First-principles data

Q: What does rVV10 give for laitakarite (Bi4Se2S) (at 4.5 GPa)?
A: The average volume per atom is 28 Å3/atom.

Task: estimate the TPSS result for V4WRu [No. 123].
Answer: density of states N(E) averaged over approximately EF ± 0.2 eV 0.603 states/eV per atom

Q: What does LC-ωPBE give for ordered Cs1.5Na0.5MoO4 [No. 164]?
A: The calculated band gap is 12.0 eV.

Task: estimate the HSE06 result for BaHBrCl [No. 6] (at 2 GPa).
Answer: calculated minimum direct band gap 6.408 eV